amorphous oxide with a metal composition of In:Ga:Zn = 3:2:1, In atom (bonded to 5 O; to 6 O without the defect; 2.54 Å from the defect) at an O vacancy with one H 2.4 Å away (charge -1; as H on metal; the missing O was bonded to 1 In, 1 Ga and 2 Zn; the metals nearest to the vacant site are In at 1.7 Å, In at 1.9 Å, Ga at 2.5 Å, In at 2.5 Å and In at 3.4 Å) by DFT (r2SCAN) (remark: not checked against measurements; a learned potential made the glass; it may ionize in a larger cell; metals trap two of the electrons, and in HSE06 such forms are almost never as stable as charge +1; without the cell's charged background, about 0.2 eV higher per unit of positive charge; with the core hole its sign may differ) → initial-state In 1s core-level shift (CLS) from the mean In binding energy in the defect-free film 0.89 eV, ΔEB(In 1s, initial state) with respect to the same site in the defect-free cell 0.21 eV